| crystal | system | functional | shortest bond length between an C atom of the adsorbate and an W atom of the surface [Å] | shortest bond length between an O atom of the adsorbate and an W atom of the surface [Å] | largest adsorption-induced change in C-O bond length [Å] | largest adsorption-induced change in C-H bond length [Å] | largest Δr(C–C) upon adsorption [Å] |
|---|---|---|---|---|---|---|---|
| benzaldehyde adsorbed on W(110), with half a layer of O in threefold hollows (2×1) | coverage 0.88 per nm², intact | r2SCAN+rVV10 | 2.25 | 2.07 | 0.232 | -0.017 | 0.014 |